[DFT (PBEsol)] RuCoPd2Si8 [P4mm], -3% biaxial strain in the (001) plane: calculated bandgap = 0.00 eV
[DFT (PBEsol)] Pb2RuTaO6 [P4/mmm], -1% uniaxial strain along [001]: calculated bandgap = 0.00 eV